With r²SCAN, we obtain for interstitial carbon near the interface between amorphous HfO2 and the underlying amorphous InGaZn4O7 (4.3 Å into the amorphous HfO2 from interface 1, bonded to 3 O at charge +4, bonded to 1 Hf + 2 O at charge +2) (remark: one site in one model; shallow levels aren't counted; includes a wider rearrangement of the stack) a thermodynamically stable charge state for all Fermi levels in the gap of amorphous InGaZn4O7 of 4 e.